Calculated properties

HSE06 predicts that hexagonal Mg$_3$PtZn$_3$Ge$_2$ (space group No. 189) has a volume of 18 Å³ per atom.
PBEsol+D3(BJ) predicts that SiAsH (space group R3m) (remark: doubtful: it includes the strain energy of another functional's geometry) has an E$_{form}$ of 0.1 eV/atom.
r2SCAN predicts that trigonal Sn$_3$Pb$_2$Si$_3$ (space group No. 156) has a minimum optical phonon frequency ω$_{min}$ at the Γ point (imaginary modes negative) of 30.93 1/cm.
r2SCAN gives orthorhombic Cu$_3$Al$_5$ (space group No. 35) a ρ$_{calc}$ of 4.846 g/cm³, a mean nearest-neighbour (NN) spacing of 2.612 Å, a unit cell dimension a of 5.433 Å, a lattice constant b of 7.508 Å, a lattice parameter c of 5.469 Å and an average of the 12 shortest interatomic distances from the Cu site of 2.687 Å.
PET-OMat-S (machine-learned potential) predicts that hexagonal LuSH (space group No. 194) (remark: without LO-TO splitting) has a maximum zone-center phonon frequency (no LO-TO splitting) of 1240 1/cm.
r2SCAN gives monoclinic K$_2$AlGaS$_4$ (space group No. 5) a ρ$_{calc}$ of 2.332 g/cm³, a mean nearest-neighbour (NN) spacing of 2.504 Å, a unit cell dimension a of 7.961 Å, a lattice constant b of 10.64 Å, a lattice parameter c of 5.891 Å and a β angle of the conventional unit cell of 120.1 deg.
LDA predicts that rhombohedral Sr$_2$AgO$_2$Br (space group No. 166) has a theoretical direct gap E$_g$,dir of 3.067 eV.
M06 gives tetragonal BeZn$_3$S$_4$ (space group No. 121) a theoretical direct gap E$_g$,dir of 4.571 eV.
r2SCAN predicts that hexagonal Zr$_2$AgAuZn$_2$ (space group No. 187) (at p = 5 GPa) has a relative volume change of -3.740 %.
HISS gives CrFeCoPb (space group F-43m) a magnetization M of 2.3 μB/atom.
r2SCAN+D3(BJ) predicts that orthorhombic Cd$_4$SnSe$_5$ (space group No. 44) has a volume of 30 Å³ per atom.
r2SCAN gives monoclinic Ta$_2$WO$_8$ (space group No. 8) (under biaxial strain of +2.25% in the (001) plane, other dimensions fixed) a minimum optical phonon frequency ω$_{min}$ at the Γ point (imaginary modes negative) of -300.5 1/cm.
HSE12s predicts that HfRhSi2 (space group Pmn21) (on the lattice of HfNiSi2) has a theoretical E$_{gap}$ of 0.0 eV.
r2SCAN predicts that Al2BiSbTe4 (space group P2/m) (at 3 GPa) has a longest Bi bond length in the first coordination shell of 3.220 Å and a relative volume change of -5.520 %.
vdW-DF3-opt2 predicts that cubic HfRe (space group No. 221) has a C44 of 79.74 GPa, a VRH Poisson's ratio of 0.328, a v$_L$ (polycrystal) of 4.338 km s⁻¹, a polycrystalline shear wave velocity of 2.196 km s⁻¹ and a θ$_D$^el of 283.4 K.
HSE06 gives VHfWC3 (space group P-3m1) a density of states within about 0.4 eV of the Fermi energy of 0.312 states/eV per atom.
PBEsol predicts that orthorhombic KLiCu$_2$Br$_4$ (space group No. 23) (uniaxial [010] strain of -0.5%) has a minimum optical phonon frequency ω$_{min}$ at the Γ point (imaginary modes negative) of 29.20 1/cm.
HSE06 gives YCoAl2 (space group Cmcm) (+1.5% uniaxial strain along [100]) a theoretical E$_{gap}$ of 0.0 eV.
r2SCAN predicts that GeZr2C3 (space group P3m1) has a volume of 15 Å³ per atom.
r2SCAN predicts that ScMg3AlO6 (space group R3m) has an electron band mass of 0.45 m0.
HSE12s gives rhombohedral CaAl$_2$B$_2$O$_7$ (space group No. 155) a theoretical E$_{gap}$ of 6.8 eV.
PBEsol predicts that tetragonal CaCu$_2$GaGe (space group No. 107) has a (ρλ)_c of 9.496 10⁻¹⁶ Ω m².
r2SCAN gives monoclinic Mg$_3$Zn$_3$SSe$_2$Te$_3$ (space group No. 6) a ρ$_{calc}$ of 4.317 g/cm³, a mean nearest-neighbour (NN) spacing of 2.516 Å, a unit cell dimension a of 7.355 Å, a lattice constant b of 4.253 Å, a lattice parameter c of 10.35 Å and a β angle of the conventional unit cell of 90.33 deg.
PET-OMat-S (machine-learned potential) gives rhombohedral V$_3$Mo$_2$ (space group No. 166) a minimum optical phonon frequency ω$_{min}$ at the Γ point (imaginary modes negative) of 195.3 1/cm.
PBEsol gives CdZn3SSe3 (space group P3m1) a volume of 23 Å³ per atom.
HSE06 gives orthorhombic La$_2$RuGe (space group No. 38) (remark: without LO-TO splitting) a maximum zone-center phonon frequency (no LO-TO splitting) of 184 1/cm.
PBEsol gives trigonal MgYAu$_2$Ga$_2$ (space group No. 164) a density of states within about 0.2 eV of the Fermi energy of 0.458 states/eV per atom, an arithmetic mean of the Voigt and Reuss shear moduli of 36.90 GPa, a VRH-averaged elastic modulus E of 97.74 GPa, a C11 of 186.0 GPa, a C12 of 88.83 GPa and a C13 of 65.19 GPa.
PBEsol gives orthorhombic NaCuSe (space group No. 63) (at p = 2 GPa) a minimum optical phonon frequency ω$_{min}$ at the Γ point (imaginary modes negative) of 38.62 1/cm, an average ε$_∞$ of 7.088 and an orientationally averaged refractive index in the long-wavelength limit of 2.662.
rev-vdW-DF2 predicts that orthorhombic YRhAuIn (space group No. 47) has a density of states within about 0.2 eV of the Fermi energy of 0.496 states/eV per atom and a mean Fermi speed of 5.994 10⁵ m/s.
r2SCAN gives orthorhombic K$_4$SiGeP$_4$ (space group No. 23) (+2% strain along the [001] axis, no transverse cell relaxation) a minimum optical phonon frequency ω$_{min}$ at the Γ point (imaginary modes negative) of 77.34 1/cm, an average ε$_∞$ of 5.145 and an orientationally averaged refractive index in the long-wavelength limit of 2.268.
r2SCAN-L predicts that cubic NiGaP (space group No. 216) has a volume of 14 Å³ per atom.
rVV10 gives tetragonal antiperovskite Li$_2$HOCl a volume of 12 Å³ per atom.